Computed values

| compound | symmetry | system | lab value | theory | calculated band gap [eV] |
|---|---|---|---|---|---|
| Ba2SrTi3O9 | P4mm | -1.5% biaxial strain in the (100) plane | - | PBEsol | 1.84 |
| rutile GeO2 | P42/mnm | - | optical gap = 5.35 eV (rutile, direct-allowed transition) | HSE06@PBE | 3.41 |